Calculated properties

formula; space group; case; method; remark; result
orthorhombic Sb2S3; -; Mo interstitial defect; DFT-HSE06; "a lower state may be missing; less sure for a partly filled d or f shell; this method missed its lab check"; "E(3+/5+) - E_VBM 0.45 eV; E_CBM - E(3+/5+) 1.39 eV; E(3−/2−) - E_VBM 1.51 eV; E_CBM - E(3−/2−) 0.32 eV"
bare monoclinic HfO2(-111); -; "surface Hf atom (bonded to 6 O, and to N of the adsorbate; 1.1 Å below the adsorbate-free surface's top heavy atom) beside intact adsorbed NF3, coverage 0.76 per nm²"; PBEsol ΔSCF on r2SCAN+rVV10 geometries; "its lab check passed, but had no case like this; its calibration, in a metal, may not carry over; at best metastable, as a reacted form is lower; less sure for a transition metal in a compound"; BE(Hf 4f7/2) relative to E_vac of the surface prior to adsorption (single-line experimental calibration) 21.48 eV
clean cubic TaN(100) in a distorted geometry; -; "F atom (bonded to C; one of 3 alike) of intact adsorbed CF3COOH, at a coverage of 0.65/nm²"; r2SCAN ΔSCF on r2SCAN+rVV10 geometries; "not checked against measurements; the thin slab distorts; the surface is metastable, as it has a lower form; the slab is probably too thin, so it may be 0.4 eV off"; "BE(F 1s) + Φ(adsorbate-free surface) − BE(F 1s, F bonded to C in CF3COOH gas) -3.16 eV; F 1s BE shift, initial-state part (adsorbate-free surface WF added, reference: F bonded to C in gas-phase CF3COOH) -1.25 eV; electronic relaxation part of the work-function-corrected fluorine 1s XPS shift vs. F attached to C in CF3COOH vapour (Φ of the adsorbate-free surface added) -1.91 eV"
wurtzite AlN; P63mc, no. 186; Be at the Al position, charge 0, spin 1/2, about C3v symmetry, nucleus: N with 3 Al at 1.88 to 1.89 Å, with the most spin; DFT-HSE06; -; "a_iso(¹⁴N) 22.6 MHz; dipolar hyperfine coupling T of ¹⁴N (A∥ = A_iso + 2T) 35.4 MHz; ¹⁴N quadrupole coupling constant e²qQ/h 5.68 MHz; quadrupole asymmetry parameter 0.00; net spin within the atom's Voronoi cell 0.766 electrons; s-orbital spin population in the atom's PAW sphere 0.018 electrons"
c-Si; -; S–Te defect pair (S(Si)–Te(Si)), charge +1, spin 1/2, about Cs symmetry, nucleus: Te with 3 Si at 2.56 to 2.57 Å, part of the defect, 4.04 Å from the atom with the most spin; PBEsol on HSE06 geometries; "probably depends on the cell's size; sensitive to the k-mesh"; net spin within the atom's Voronoi cell 0.014 electrons
bare (0001) surface of α-Al2O3; -; one impact of a neutral 50 eV Ar atom, incident along the normal, aimed at a point 0.1 Å from the highest Al atom, on a line that passes 0.10 Å from Al at the top and 1.61 Å from O 0.1 Å below the top, slab at 0 K; r2SCAN molecular dynamics; one trajectory, not a mean; "kinetic energy of the retained atoms at the end of the 188 fs run 9.33 eV; ΔE_pot at end of run (188 fs) 9.92 eV; accumulated damping loss E_damp to the surrounding solid at the last time step (t = 188 fs) 28.40 eV"
hexagonal La2O3; -; Y–vacancy defect pair (Y(La)–V(O)), global-minimum configuration found for each charge state; DD-r2SCAN; not checked against measurements; "lowest eigenvalue of the elastic dipole tensor in charge state +2, with the Fermi level at the VBM (positive for lattice expansion) -6.6 eV; second-largest principal value of the elastic dipole tensor Pij at q = +2 with the Fermi level at the valence band edge (positive sign for expansion) -6.6 eV; most positive principal value of the elastic dipole tensor for charge state +2, Fermi level pinned at the VBM (positive for an expansive defect) 0.0 eV"
Q³ α-cristobalite SiO2(101) surface (4.9 SiOH nm⁻²); -; "band of the C-H stretch of CH bonded to two C and Ru (the lower in wavenumber of 2 such; 3 modes per cell) at the reacting site after the step Ru(chd)(CO)3 → Ru(chd)(CO)2* + CO (chd = 1,3-cyclohexadiene), supercell cross-section 1.6 nm²"; r2SCAN+rVV10; the product may have lower forms; "d_avg of the bonds involved in the stretching mode 1.088 Å; longitudinal Cartesian force constant between the bonded atoms 31.6 eV/Å²"
wurtzite GaN; P63mc, no. 186; Mo at the Ga position, charge +2, spin 1/2, about Cs symmetry, nucleus: Mo with 4 N at 1.90 to 1.93 Å, part of the defect and with the most spin; DD-PBE0 on HSE06 geometries; not checked against measurements; quadrupole coupling constant e²qQ/h of ⁹⁵Mo -6.00 MHz
surface reaction Ir(cyclo[C(CH2)CHCHCHCH])(cod)(ads) → Ir(cod)(ads) + cyclo[C(CH2)CHCHCHCH](ads) on Ir(100); -; cod: 1,5-cyclooctadiene; RPBE//rev-vdW-DF2; "this method puts whole depositions too far uphill; an adsorbate's ring lies on the surface, and has nearly left its metal"; reaction energy E_rxn, non-interacting separate adsorbates -1.69 eV
HCHO(ads) → CH2(ads) + O(ads) on Mo(110) at an O precoverage of 10.7 nm⁻²; -; cell cross-section 1.12 nm^2; rev-vdW-DF2; "this method missed its lab check on clean surfaces' barriers; the layer has a lower arrangement that the search missed; any barrier to entering the layer is left out"; transition-state level on the energy profile, with the gas-phase reactant as zero -1.15 eV
substitutional H at a top-layer Ni site of the Ni-terminated δ-Ni2Si(100) surface; -; axis setting b < a < c, H sits beside the vacancy centre, formation of the vacancy included; rev-vdW-DF2; this method missed its lab check on pure metals; energy change on moving the impurity to this site from an equivalent site 4.4 Å below the surface -1.48 eV
gaseous n-C3F7OCH3; -; name: heptafluoropropyl methyl ether; G0W0@ωB97X-D3(BJ)//ωB97X-D3(BJ); not checked against measurements; "EB of occupied level 18 (numbered from the HOMO, degenerate levels grouped) 26.6 eV; EB of occupied level 19 (numbered from the HOMO, degenerate levels grouped) 34.0 eV; EB of occupied level 20 (numbered from the HOMO, degenerate levels grouped) 38.8 eV; EB of occupied level 22 (numbered from the HOMO, degenerate levels grouped) 40.3 eV"
layered hexagonal GaN doped with 33.3 cat% Gd, held flat; -; εxx = εyy = -1% referred to the wurtzite phase's (0001) plane, one SQS realization, Ga32Gd16N48; r2SCAN+rVV10; -; "effective number of nearest neighbors of Ga 3.2; mean bond length around Ga 1.883 Å; effective number of nearest neighbors of Gd 4.1; mean bond length around Gd 2.243 Å; effective number of nearest neighbors of N 2.7; mean bond length around N 1.924 Å"
the reaction HCl* → Cl* + H* on Si-terminated NiSi2(111) precovered with 5.2 Cl per nm²; -; 1.15 nm² cell; rev-vdW-DF2; not checked against measurements; reaction energy E_rxn, non-interacting separate adsorbates -0.90 eV
w-InN; -; Ag at the In position, Δμ_Ag = -0.19 eV, Δμ_In = 0 eV, relative to the elemental phases; r2SCAN with HSE06 band edges; "an unsure finite-size correction; not checked against measurements"; "formation energy in the +2 charge state with the Fermi level at the valence band maximum 4.08 eV; formation energy in the +1 charge state with the Fermi level at the valence band maximum 4.18 eV; defect formation energy with EF halfway between the VBM and CBM 4.52 eV"